Simulation summary

Ag1 Ca1 F6 Ga1 (P-31c)
functional: r²SCAN + spin-orbit coupling
SOC-induced valence-band spin splitting: 0.00 meV
VB spin-splitting coefficient α: 0.00 eV Å
conduction-band spin splitting Δ_c: 0.00 meV
conduction-band spin-splitting coefficient α: 0.00 eV Å

calcite-type aluminium orthoborate
functional: r²SCAN + spin-orbit coupling
SOC-induced valence-band spin splitting: 0.00 meV
VB spin-splitting coefficient α: 0.00 eV Å
conduction-band spin splitting Δ_c: 0.00 meV
conduction-band spin-splitting coefficient α: 0.00 eV Å

Ba2AcSbO6 (R-3)
functional: r²SCAN + spin-orbit coupling
SOC-induced valence-band spin splitting: 0.00 meV
VB spin-splitting coefficient α: 0.00 eV Å
conduction-band spin splitting Δ_c: 0.00 meV
conduction-band spin-splitting coefficient α: 0.00 eV Å

H6 K2 Zr1 (Ama2)
functional: r²SCAN + spin-orbit coupling
SOC-induced valence-band spin splitting: 0.00 meV
conduction-band spin splitting Δ_c: 3 meV
conduction-band spin-splitting coefficient α: 0.09 eV Å